Calculated properties

[HISS] oxygen vacancy complexed with NH in the vicinity of the SiO2/InGaZnO4 interface (both amorphous, model 2), 3.2 Å into the a-InGaZnO4 from interface 1 (remark: one site in one model; the passivant doesn't stay bonded at the defect; includes a wider rearrangement of the stack; not checked against measurements): NH-radical binding energy (bound if >0), q = +1 before and after binding = 4.10 eV